Calculated properties

Formula; Space group; Case; Theory; Remark; Result
NiAgF2; R-3m; (11-20) surface plane, 5.8 Å film; PBEsol+DMFT; -; "largest persistent d-electron local moment in the paramagnet 1.940 μB; largest instantaneous d-shell magnetic moment 1.956 μB"
HfRuSi; Pnma; -; PBEsol+DMFT; -; "largest persistent d-electron local moment in the paramagnet 0.000 μB; largest instantaneous d-shell magnetic moment 1.460 μB; quasiparticle mass renormalization 1.057"
KNiAu3C6N6; P312; -; PBEsol+DMFT; -; "largest persistent d-electron local moment in the paramagnet 1.770 μB; largest instantaneous d-shell magnetic moment 1.850 μB"
RuMn3S6; R-3; -; PBEsol+DMFT; not the ground state; "largest persistent d-electron local moment in the paramagnet 2.636 μB; largest instantaneous d-shell magnetic moment 2.997 μB"
MnSe2O5; C2/c; neutral Se_{i} defect, 32-atom cell; PBEsol+DMFT; -; "largest persistent d-electron local moment in the paramagnet 4.868 μB; largest instantaneous d-shell magnetic moment 4.881 μB"
TiNi8; I4/mmm; -; PBEsol+DMFT; -; "largest persistent d-electron local moment in the paramagnet 0.190 μB; largest instantaneous d-shell magnetic moment 1.610 μB; quasiparticle mass renormalization 1.838"
Na2MnSnSe4; P-4; -; PBEsol+DMFT; -; "largest persistent d-electron local moment in the paramagnet 4.784 μB; largest instantaneous d-shell magnetic moment 4.806 μB"
MoVS2Se2; Pm; neutral Se vacancy (site 1 of 4), 24-atom cell; PBEsol+DMFT; -; "largest persistent d-electron local moment in the paramagnet 0.313 μB; largest instantaneous d-shell magnetic moment 1.851 μB"
Sc2MnRh3; Cmmm; -; PBEsol+DMFT; -; "largest persistent d-electron local moment in the paramagnet 3.994 μB; largest instantaneous d-shell magnetic moment 4.090 μB"
V4AlC2P; P-6m2; -; PBEsol+DMFT; -; "largest persistent d-electron local moment in the paramagnet 0.141 μB; largest instantaneous d-shell magnetic moment 1.789 μB"
Mn3GeSn2; P6/mmm; Sb_{Sn} defect, 1 in 12; PBEsol+DMFT; -; "largest persistent d-electron local moment in the paramagnet 2.471 μB; largest instantaneous d-shell magnetic moment 2.943 μB"
MnCoSe2; P-4m2; 2D form, 4 layers; PBEsol+DMFT; -; "largest persistent d-electron local moment in the paramagnet 2.822 μB; largest instantaneous d-shell magnetic moment 3.250 μB"
L21 MnCo2Si; -; Zr_{Co} defect, 1 in 16; PBEsol+DMFT; -; "largest persistent d-electron local moment in the paramagnet 3.306 μB; largest instantaneous d-shell magnetic moment 3.506 μB"
NaCuMnSe2; Cm; -; PBEsol+DMFT; -; "largest persistent d-electron local moment in the paramagnet 4.746 μB; largest instantaneous d-shell magnetic moment 4.773 μB"
CoFe; P-6m2; Al_{Fe} defect, 1 in 18; PBEsol+DMFT; -; "largest persistent d-electron local moment in the paramagnet 1.665 μB; largest instantaneous d-shell magnetic moment 2.335 μB"
SrMnF6; R-3m; S_{F} defect, 1 in 24; PBEsol+DMFT; -; "largest persistent d-electron local moment in the paramagnet 2.953 μB; largest instantaneous d-shell magnetic moment 3.096 μB"
FeCo2Ga; Fm-3m; -; PBEsol+DMFT; -; "largest persistent d-electron local moment in the paramagnet 2.601 μB; largest instantaneous d-shell magnetic moment 2.803 μB"
rhombohedral LaCuO3; -; -; PBEsol+DMFT; -; "largest persistent d-electron local moment in the paramagnet 0.100 μB; largest instantaneous d-shell magnetic moment 0.941 μB"
LaFeSi2; Cmcm; (0 0 1) surface plane, 6.0 Å film; PBEsol+DMFT; -; "largest persistent d-electron local moment in the paramagnet 1.563 μB; largest instantaneous d-shell magnetic moment 2.154 μB; quasiparticle mass renormalization 3.114"
IrCo; I4_1/amd; (0 0 1) surface plane, 9.3 Å film; PBEsol+DMFT; -; "largest persistent d-electron local moment in the paramagnet 0.913 μB; largest instantaneous d-shell magnetic moment 1.688 μB; quasiparticle mass renormalization 1.824"
MnCu2Zn6; C2/m; (100) surface, 10.5 Å film; PBEsol+DMFT; not the ground state; "largest persistent d-electron local moment in the paramagnet 3.031 μB; largest instantaneous d-shell magnetic moment 3.232 μB"
Sc4CNSe2; P2/m; vanadium incorporated on the Sc sublattice (next to 2 C and 1 N), 1 in 16; PBEsol+DMFT; -; "largest persistent d-electron local moment in the paramagnet 1.723 μB; largest instantaneous d-shell magnetic moment 2.369 μB"
MoIr3O8; R-3; neutral V_{O} defect (next to 3 Ir), 24-atom cell; PBEsol+DMFT; -; "largest persistent d-electron local moment in the paramagnet 0.453 μB; largest instantaneous d-shell magnetic moment 1.734 μB"
β-CoGa; -; -; PBEsol+DMFT; -; "largest persistent d-electron local moment in the paramagnet 0.216 μB; largest instantaneous d-shell magnetic moment 1.371 μB"